DD-PBE0 on HSE06 geometries gives Ga on Ti's site in rutile TiO2 (P42/mnm) (charge 0, spin 1/2, about C1 symmetry, nucleus: Ti with 6 O at 1.81 to 2.14 Å, 2.14 Å from the atom with the most spin) an isotropic hyperfine parameter a for ⁴⁷Ti of 2.55 MHz, a ⁴⁷Ti anisotropic hyperfine coupling b (A∥ = a + 2b) of -0.17 MHz, a C_Q(⁴⁷Ti) of -20.4 MHz and a spin density integrated over the atom's Voronoi cell of -0.017 electrons.